Relaxed structures from a DFT study of Hf on In's site next to interstitial O in In2O3 (Ia-3)

They can include metastable forms, forms that only their symmetry keeps from distorting, and reference structures, such as a clean host or a free molecule. Many lattices were held, and may come from another functional. Learned potentials proposed many of the starting structures, and made any amorphous part.

A supercell with the defect (1 Hf, 31 In and 49 O atoms, charge -1), relaxed in r2SCAN:
81
Lattice="0 10.157 0 0 0 -10.157 -10.157 0 0" pbc="T T T"
In -0.029 0.016 -10.147
In -7.609 2.875 -10.146
In -10.095 5.088 -10.113
In -5.112 10.083 -10.123
O -6.519 1.313 -9.163
O -8.712 6.42 -9.154
O -1.429 8.821 -9.185
O -3.545 3.691 -9.086
O -4.109 6.459 -8.857
O -3.717 1.012 -8.806
O -1.03 1.46 -8.841
O -9.107 3.641 -8.758
O -6.351 4.111 -8.761
O -6.078 8.704 -8.807
O -1.321 6.068 -8.71
O -8.826 9.189 -8.733
In -5.087 2.529 -7.957
In 0 7.627 -7.942
In -2.205 0.033 -7.635
In -7.922 5.054 -7.607
In -2.873 5.091 -7.608
In -7.295 10.152 -7.597
In -0.007 2.538 -7.286
In -5.061 7.622 -7.308
O -8.828 0.972 -6.485
O -4.132 3.654 -6.467
O -1.321 4.122 -6.492
O -6.428 6.08 -6.532
O -3.747 9.233 -6.52
O -6.057 1.424 -6.409
O -9.189 6.497 -6.41
O -0.976 8.755 -6.416
O -3.656 6.468 -6.101
O -1.431 1.357 -6.044
O -8.728 3.736 -6.009
O -6.5 8.822 -6.045
In -5.118 5.105 -5.15
In -5.087 0.029 -5.058
In -0.017 0.016 -5.06
In -2.548 2.913 -5.101
In -7.636 7.291 -5.079
In -2.543 7.963 -5.085
In -7.601 2.203 -5.037
In -0.007 5.074 -5.045
O -3.641 1.371 -4.087
O -6.473 3.751 -4.105
O -1.433 6.424 -4.109
O -8.753 8.823 -4.102
O -3.7 4.265 -3.92
O -6.072 6.529 -3.765
O -4.128 8.732 -3.758
O -9.198 1.427 -3.716
O -0.973 3.654 -3.666
O -6.41 0.988 -3.627
O -8.822 6.053 -3.648
O -1.354 9.188 -3.646
In -0.031 7.588 -2.873
In -4.937 2.644 -2.827
In -7.963 0.001 -2.538
In -2.273 4.998 -2.5
In -7.268 5.078 -2.545
In -2.917 10.113 -2.538
In -10.12 2.552 -2.153
In -5.106 7.621 -2.204
O -3.455 3.535 -1.514
O -3.74 6.168 -1.478
O -1.413 0.983 -1.413
O -8.786 4.133 -1.419
O -6.462 9.152 -1.421
O -4.189 1.224 -1.308
O -6.139 3.606 -1.35
O -0.978 6.417 -1.337
O -9.233 8.72 -1.333
O -6.488 6.383 -0.969
O -8.737 1.316 -0.947
O -3.658 8.789 -0.948
O -1.127 3.552 -0.651
Hf -2.663 2.272 -0.168
In -4.938 4.952 -0.136
In -2.534 7.263 -0.004
In -7.633 7.924 -0.018

A supercell with the defect (1 Hf, 31 In and 49 O atoms, charge -1), relaxed in HSE06:
81
Lattice="0 10.157 0 0 0 -10.157 -10.157 0 0" pbc="T T T"
In -0.03 0.014 -10.144
In -7.606 2.873 -10.147
In -10.094 5.084 -10.112
In -5.112 10.084 -10.125
O -6.521 1.31 -9.157
O -8.715 6.417 -9.152
O -1.432 8.815 -9.182
O -3.564 3.702 -9.107
O -4.1 6.462 -8.853
O -3.718 1.018 -8.808
O -1.023 1.441 -8.826
O -9.1 3.639 -8.751
O -6.358 4.102 -8.758
O -6.08 8.704 -8.81
O -1.32 6.071 -8.708
O -8.827 9.181 -8.73
In -5.088 2.527 -7.96
In -0.004 7.626 -7.939
In -2.206 0.033 -7.636
In -7.924 5.054 -7.605
In -2.871 5.088 -7.612
In -7.299 10.153 -7.596
In -0.002 2.536 -7.283
In -5.062 7.624 -7.307
O -8.827 0.977 -6.476
O -4.124 3.656 -6.479
O -1.319 4.116 -6.489
O -6.427 6.081 -6.535
O -3.751 9.233 -6.521
O -6.063 1.426 -6.409
O -9.182 6.5 -6.409
O -0.981 8.76 -6.415
O -3.657 6.471 -6.106
O -6.503 8.823 -6.053
O -1.431 1.358 -6.044
O -8.725 3.739 -6.005
In -5.122 5.107 -5.157
In -5.091 0.032 -5.058
In -0.02 0.018 -5.056
In -2.548 2.913 -5.102
In -7.639 7.296 -5.078
In -2.544 7.967 -5.088
In -7.599 2.206 -5.031
In -0.006 5.075 -5.043
O -3.645 1.375 -4.084
O -6.467 3.751 -4.094
O -1.431 6.431 -4.111
O -8.759 8.824 -4.094
O -3.705 4.267 -3.937
O -6.082 6.532 -3.769
O -4.125 8.737 -3.759
O -9.196 1.43 -3.712
O -0.977 3.663 -3.66
O -6.414 0.987 -3.631
O -8.824 6.059 -3.646
O -1.357 9.183 -3.645
In -0.034 7.588 -2.869
In -4.926 2.65 -2.821
In -7.964 0.001 -2.536
In -2.291 5.014 -2.523
In -7.268 5.078 -2.545
In -2.919 10.116 -2.537
In -5.11 7.622 -2.208
In -10.123 2.554 -2.149
O -3.406 3.514 -1.549
O -3.757 6.16 -1.472
O -1.414 0.978 -1.409
O -8.777 4.126 -1.416
O -6.466 9.147 -1.418
O -4.19 1.221 -1.306
O -6.121 3.614 -1.341
O -0.995 6.402 -1.341
O -9.235 8.715 -1.33
O -8.738 1.313 -0.951
O -6.497 6.388 -0.979
O -3.662 8.783 -0.956
O -1.097 3.524 -0.616
Hf -2.657 2.281 -0.173
In -4.957 4.968 -0.12
In -2.537 7.259 -0.005
In -7.637 7.925 -0.016

A supercell with the defect (1 Hf, 31 In and 49 O atoms, charge -1), relaxed in PBEsol:
81
Lattice="0 10.157 0 0 0 -10.157 -10.157 0 0" pbc="T T T"
In -0.029 0.02 -10.146
In -7.608 2.876 -10.145
In -10.096 5.09 -10.114
In -5.113 10.082 -10.121
O -6.518 1.313 -9.16
O -8.711 6.42 -9.151
O -1.427 8.823 -9.182
O -3.549 3.692 -9.088
O -4.104 6.457 -8.854
O -3.716 1.015 -8.81
O -1.04 1.468 -8.847
O -9.11 3.643 -8.761
O -6.353 4.109 -8.764
O -6.083 8.702 -8.807
O -1.32 6.072 -8.71
O -8.825 9.188 -8.737
In -5.088 2.529 -7.958
In -10.155 7.629 -7.942
In -2.205 0.034 -7.635
In -7.923 5.052 -7.606
In -2.873 5.091 -7.608
In -7.294 10.15 -7.596
In -0.007 2.538 -7.286
In -5.059 7.622 -7.307
O -8.827 0.975 -6.483
O -4.131 3.654 -6.466
O -1.321 4.12 -6.492
O -6.427 6.081 -6.533
O -3.746 9.231 -6.517
O -6.06 1.421 -6.409
O -9.185 6.494 -6.412
O -0.977 8.759 -6.418
O -3.657 6.466 -6.098
O -1.428 1.357 -6.049
O -8.729 3.735 -6.011
O -6.497 8.819 -6.048
In -5.087 0.029 -5.057
In -0.017 0.016 -5.06
In -2.547 2.912 -5.102
In -5.119 5.104 -5.15
In -7.636 7.291 -5.079
In -2.541 7.964 -5.086
In -7.6 2.202 -5.037
In -0.007 5.074 -5.045
O -3.64 1.368 -4.086
O -6.471 3.75 -4.102
O -1.434 6.422 -4.104
O -8.756 8.822 -4.1
O -3.701 4.258 -3.918
O -6.075 6.527 -3.765
O -4.126 8.732 -3.757
O -9.194 1.426 -3.716
O -0.974 3.653 -3.669
O -6.407 0.992 -3.625
O -8.821 6.056 -3.65
O -1.354 9.185 -3.649
In -0.031 7.589 -2.874
In -4.937 2.646 -2.831
In -7.963 0.001 -2.538
In -2.269 4.996 -2.496
In -7.267 5.079 -2.544
In -2.916 10.113 -2.539
In -10.12 2.553 -2.152
In -5.105 7.62 -2.203
O -3.456 3.534 -1.515
O -3.739 6.167 -1.474
O -1.412 0.986 -1.412
O -6.138 3.608 -1.35
O -8.788 4.133 -1.417
O -6.461 9.151 -1.419
O -4.187 1.228 -1.306
O -0.981 6.418 -1.338
O -9.233 8.725 -1.335
O -6.484 6.385 -0.971
O -8.737 1.318 -0.948
O -3.658 8.791 -0.949
O -1.133 3.554 -0.654
Hf -2.666 2.266 -0.167
In -4.937 4.951 -0.136
In -2.533 7.262 -0.002
In -7.635 7.925 -0.022

A supercell with the defect (1 Hf, 31 In and 49 O atoms, charge -1), relaxed in RPBE:
81
Lattice="0 10.157 0 0 0 -10.157 -10.157 0 0" pbc="T T T"
In -0.031 0.02 -10.147
In -7.61 2.876 -10.144
In -10.091 5.096 -10.112
In -5.116 10.076 -10.118
O -6.529 1.305 -9.163
O -1.438 8.829 -9.183
O -3.525 3.684 -9.073
O -8.695 6.417 -9.147
O -1.043 1.485 -8.858
O -4.112 6.458 -8.865
O -3.724 1.004 -8.802
O -9.114 3.633 -8.766
O -6.342 4.116 -8.761
O -6.086 8.687 -8.811
O -1.312 6.069 -8.697
O -8.833 9.195 -8.729
In -5.089 2.527 -7.958
In -10.152 7.63 -7.94
In -2.205 0.034 -7.635
In -7.918 5.048 -7.606
In -2.872 5.093 -7.604
In -7.296 10.149 -7.595
In -0.011 2.538 -7.288
In -5.054 7.621 -7.311
O -8.836 0.972 -6.495
O -4.138 3.645 -6.456
O -1.314 4.125 -6.502
O -6.421 6.083 -6.545
O -3.753 9.235 -6.53
O -6.058 1.431 -6.404
O -9.19 6.503 -6.405
O -0.973 8.749 -6.409
O -3.645 6.463 -6.095
O -1.441 1.352 -6.047
O -8.719 3.741 -6.01
O -6.505 8.827 -6.042
In -5.085 0.029 -5.058
In -0.018 0.018 -5.059
In -2.547 2.916 -5.102
In -5.119 5.108 -5.15
In -7.636 7.292 -5.081
In -2.539 7.962 -5.082
In -7.601 2.202 -5.039
In -0.006 5.074 -5.044
O -3.625 1.36 -4.094
O -6.482 3.758 -4.114
O -1.444 6.413 -4.101
O -8.744 8.831 -4.104
O -3.699 4.268 -3.906
O -6.07 6.539 -3.77
O -4.13 8.72 -3.765
O -9.196 1.438 -3.723
O -0.967 3.637 -3.679
O -6.396 0.994 -3.612
O -8.824 6.054 -3.639
O -1.346 9.191 -3.635
In -0.029 7.591 -2.874
In -4.944 2.64 -2.843
In -7.961 0.004 -2.539
In -2.251 4.988 -2.483
In -7.265 5.079 -2.546
In -2.918 10.11 -2.539
In -10.117 2.553 -2.152
In -5.104 7.62 -2.203
O -3.485 3.546 -1.496
O -3.729 6.174 -1.492
O -1.406 0.987 -1.426
O -6.151 3.587 -1.356
O -8.796 4.141 -1.427
O -6.457 9.152 -1.431
O -4.202 1.227 -1.31
O -0.967 6.434 -1.327
O -9.236 8.717 -1.328
O -6.485 6.373 -0.962
O -8.727 1.312 -0.944
O -3.646 8.797 -0.94
O -1.151 3.577 -0.668
Hf -2.669 2.259 -0.166
In -4.926 4.939 -0.148
In -2.53 7.26 0
In -7.635 7.922 -0.025
